DFT results

With PBE, we obtain for Hg2ZnS2Se [P3m1] a lowest optical phonon at the zone centre (negative if imaginary) of 22.86 cm⁻¹.
Calculations on ordered Ge₀.₇₅Si₀.₂₅O₂ [C2/m] with SevenNet-l3i5+D3(BJ) (machine-learned potential) yield a formation energy of -2.0 eV/atom.
With PBEsol, we obtain for an ordered MgSe₀.₇₅Te₀.₂₅(010) slab [Cm] (thickness t = 6.5 Å) an ionization potential of 5.9 eV.
Calculations on a TaSiC₂(11-20) slab [P6₃mc] (thickness t = 6.4 Å) with PBEsol yield a work function of 4.0 eV.
With PBE0@PBE, we obtain for the (010) surface of SiGe2N4 [P21/m] (4.5 Å film) a theoretical band gap of 2.5 eV.
With LDA, we obtain for the (11-20) surface of GaBN2 [P3m1] (5.7 Å film) an electron affinity of 3.6 eV.
With r²SCAN, we obtain for ordered CdSe₀.₅Te₀.₅ [P4/nmm] a density of states within about 0.2 eV of the Fermi level of 0.218 states/eV per atom.
Calculations on LaYCuO₄ [I4mm] with PBEsol yield a density of states within about 0.4 eV of the Fermi level of 0.130 states/eV per atom.